{"formula": "gray antimony (Sb)", "case": "-2% biaxial strain in the (0001) plane", "xc": "DFT (PBEsol)", "remark": "doubtful", "mean density of states in a window of roughly ±0.2 eV centred on EF [states/eV per atom]": 0.163}
{"formula": "diamond-cubic Ge", "sg": "Fd-3m", "measured": "shear modulus 54.8 GPa, Young's modulus 131.9 GPa (298 K), Poisson's ratio 0.27 (298 K), Knoop hardness 800 kgf/mm² (diamond, 298 K)", "xc": "DFT (LDA)", "mean density of states in a window of roughly ±0.2 eV centred on EF [states/eV per atom]": 0.018, "GH [GPa]": 48.80, "E_VRH [GPa]": 119.3, "structural energy difference relative to the Pm-3m form [meV atom⁻¹]": -190.0, "ν (Hill average)": 0.222, "Vickers hardness (empirical model) [GPa]": 7.369}
{"formula": "tetragonal Zr2Si", "sg": "I4/mcm", "case": "on the lattice of Ta2Si", "xc": "DFT (PBE)", "mean density of states in a window of roughly ±0.2 eV centred on EF [states/eV per atom]": 0.424}
{"formula": "hexagonal PbGe", "sg": "P63mc", "xc": "DFT (r2SCAN)", "mean density of states in a window of roughly ±0.2 eV centred on EF [states/eV per atom]": 0.098, "structural energy difference relative to the I-4m2 form [meV atom⁻¹]": -85.45}
{"formula": "tetragonal NbO2", "sg": "I41/amd", "xc": "r²SCAN+rVV10", "mean density of states in a window of roughly ±0.2 eV centred on EF [states/eV per atom]": 0.246}
{"formula": "orthorhombic Ta2HfVC2", "sg": "Amm2", "case": "at 6 GPa", "xc": "DFT (LDA)", "mean density of states in a window of roughly ±0.2 eV centred on EF [states/eV per atom]": 0.486}
{"formula": "rhombohedral AgLi", "sg": "R-3m", "xc": "DFT (PBE)", "mean density of states in a window of roughly ±0.2 eV centred on EF [states/eV per atom]": 0.329, "average band velocity magnitude at EF [10⁵ m/s]": 10.23}
{"formula": "orthorhombic NiSi", "sg": "Pmmn", "xc": "DFT (LDA)", "mean density of states in a window of roughly ±0.2 eV centred on EF [states/eV per atom]": 0.269, "average band velocity magnitude at EF [10⁵ m/s]": 5.938}
{"formula": "In3PSb2", "sg": "P3m1", "xc": "DFT (r2SCAN)", "remark": "doubtful", "mean density of states in a window of roughly ±0.2 eV centred on EF [states/eV per atom]": 0.029}
{"formula": "tetragonal MoCaS2Cl", "sg": "I-4m2", "xc": "DFT (r2SCAN)", "mean density of states in a window of roughly ±0.2 eV centred on EF [states/eV per atom]": 0.529}
{"formula": "HfZr2TaSi4", "sg": "Pmmm", "case": "at 4.5 GPa", "xc": "DFT (r2SCAN)", "mean density of states in a window of roughly ±0.2 eV centred on EF [states/eV per atom]": 0.442}
{"formula": "trigonal TiLuSeO6", "sg": "P312", "case": "at 8 GPa", "xc": "DFT (r2SCAN)", "remark": "doubtful: the average over energy may be far from the value at the Fermi level itself, and can even change the other way", "mean density of states in a window of roughly ±0.2 eV centred on EF [states/eV per atom]": 0.468}
{"formula": "tetragonal CuScRbN2", "sg": "P-4m2", "case": "+1.8% shear strain between [100] and [001]", "xc": "DFT (PBE)", "mean density of states in a window of roughly ±0.2 eV centred on EF [states/eV per atom]": 0.523, "spin polarization near the Fermi level [%]": 22.74, "maximum site-projected spin moment [Bohr magnetons]": 0.222, "elastic strain energy [meV atom⁻¹]": 0.035, "τ [GPa]": 0.033}
{"formula": "Ca2Mg2HfScGe4", "sg": "Amm2", "case": "-1.6% biaxial strain in the (001) plane", "xc": "DFT (PBE)", "mean density of states in a window of roughly ±0.2 eV centred on EF [states/eV per atom]": 0.358}
{"formula": "monoclinic Hf5C2N3", "sg": "C2/m", "case": "-4.5% biaxial strain in the (001) plane, other dimensions held", "xc": "DFT (PBE)", "mean density of states in a window of roughly ±0.2 eV centred on EF [states/eV per atom]": 0.215, "average in-plane normal stress (+ tensile, − compressive) [GPa]": -37.12}
{"formula": "hexagonal NiMnP", "sg": "P-62m", "xc": "DFT (r2SCAN)", "mean density of states in a window of roughly ±0.2 eV centred on EF [states/eV per atom]": 0.587, "spin polarization near the Fermi level [%]": -24.55, "maximum site-projected spin moment [Bohr magnetons]": 3.272}